First-principles data

When MgZn<sub>3</sub>Se<sub>4</sub> [P3m1] is calculated with GGA-PBEsol, the elastic stiffness constant C<sub>13</sub> is 37.03 GPa, the elastic stiffness constant C<sub>33</sub> is 110.0 GPa, the elastic stiffness constant C<sub>44</sub> is 18.39 GPa, the Voigt-Reuss-Hill Poisson ratio ν<sub>VRH</sub> is 0.327, the isotropic aggregate V<sub>P</sub> is 4.369 km/s and the transverse elastic wave velocity in the polycrystal is 2.214 km/s.
We ran GLLB-SC on rosiaite-type lead metaantimonate (pressure: 7.5 GPa) and found that its electron effective mass m* is 0.48 m_0.
We ran HSE on CuFeBi [P4/nmm] (+1.6% uniaxial deformation along [001], cell otherwise fixed) and found that its computed E<sub>gap</sub> is 0.0 eV.
We ran HSE12+SOC on Ta<sub>2</sub>Co [I4/mcm] and found that its density of states within about 0.2 eV of the Fermi energy is 0.507 states/eV per atom.
We ran PET-OMat-S (machine-learned potential) on Ag2HgSnSTe3 [Cm] and found that its formation energy per atom is -0.2 eV/atom.
We ran r²SCAN on Au<sub>5</sub>NiP [P4/mmm] and found that its elastic stiffness constant C<sub>33</sub> is 148.6 GPa, its elastic stiffness constant C<sub>44</sub> is 22.92 GPa, its Voigt-Reuss-Hill Poisson ratio ν<sub>VRH</sub> is 0.418 and its isotropic aggregate V<sub>P</sub> is 3.299 km/s.
When LiSn<sub>2</sub>Cl<sub>5</sub> [P1] is calculated with DFT-LDA (remark: doubtful: it includes the strain energy of another functional's geometry), the formation energy per atom is -1.3 eV/atom.
When MgTa2B6 [P6/mmm] is calculated with GAM, the wavenumber of the lowest-lying optical phonon at the Brillouin zone centre (negative if imaginary) is 217.7 1/cm.
When Sr<sub>2</sub>GaSiP [P2<sub>1</sub>/m] is calculated with PET-OMat-S (machine-learned potential), the bulk modulus B is 36 GPa.
We ran GGA-PBEsol on Mg<sub>2</sub>PSb<sub>3</sub> [Cmc2<sub>1</sub>] and found that its mean atomic volume is 31 Å3/atom.
We ran r²SCAN on YSc7N8 [R-3m] and found that its lattice parameter along the a axis is 3.225 Å, its lattice constant c is 63.19 Å, its calculated density is 4.514 g/cc and its mean nearest-neighbor separation is 2.274 Å.
We ran DD-r2SCANH on Rb2MoOCl5 [I4mm] (+2% biaxial strain in the (110) plane, other dimensions held) and found that its magnetic moment per atom is 0.1 μB per atom.